RbAgSe3 (C2/c) was studied in r2SCAN+rVV10, where its dNN(Se–Se) equals 2.41 Å, its Ag–Se nearest-neighbor distance equals 2.50 Å and its Rb–Se nearest-neighbor distance equals 3.44 Å.
Sr5AgAu (P21/m) was studied in DFT (r2SCAN), where its Sr–Au nearest-neighbor distance equals 3.15 Å and its Sr–Ag nearest-neighbor distance equals 3.26 Å.
Within r2SCAN+rVV10, LaAgSe2 (P212121) is found to have an Ag–Se nearest-neighbor distance of 2.69 Å and a La–Se nearest-neighbor distance of 2.94 Å.
Within DFT (r2SCAN), Ag4Zn3Al (P4/mmm) is found to have an Ag–Zn nearest-neighbor distance of 2.72 Å and an Ag–Al nearest-neighbor distance of 2.75 Å.
CaYCuS3 (Pnma) was studied in DFT (r2SCAN), where its Cu–S nearest-neighbor distance equals 2.28 Å, its Y–S nearest-neighbor distance equals 2.74 Å and its Ca–S nearest-neighbor distance equals 2.86 Å.
Within DFT (r2SCAN), FeNi2B (iron nickel boride) (Pnma, orthorhombic) is found to have a Ni–B nearest-neighbor distance of 2.00 Å and a Fe–B nearest-neighbor distance of 2.10 Å.
Pd6GeAs2 (P-62m) was studied in DFT (r2SCAN), where its Pd–As nearest-neighbor distance equals 2.49 Å and its Pd–Ge nearest-neighbor distance equals 2.52 Å.
Within r2SCAN+rVV10, La6Bi2Sb3Te (C2/m, monoclinic) is found to have a La–Sb nearest-neighbor distance of 3.24 Å, a La–Bi nearest-neighbor distance of 3.28 Å and a La–Te nearest-neighbor distance of 3.31 Å.
K3Ho2ScO6 (C2/m) was studied in DFT (r2SCAN), where its Sc–O nearest-neighbor distance equals 2.18 Å, its Ho–O nearest-neighbor distance equals 2.28 Å and its K–O nearest-neighbor distance equals 2.72 Å.
Within DFT (r2SCAN), Hf3MnNi12 (P4/mmm) is found to have a Mn–Ni nearest-neighbor distance of 2.51 Å, a dNN(Ni–Ni) of 2.51 Å and a Hf–Ni nearest-neighbor distance of 2.59 Å.
Ca2Y (Cmcm) was studied in DFT (r2SCAN), where its Ca–Y nearest-neighbor distance equals 3.68 Å and its dNN(Ca–Ca) equals 3.78 Å.
Within DFT (r2SCAN), Mn5Pd15B (manganese palladium boride) (P4/mmm, tetragonal) is found to have a Pd–B nearest-neighbor distance of 2.02 Å, a Mn–Pd nearest-neighbor distance of 2.72 Å and a dNN(Pd–Pd) of 2.74 Å.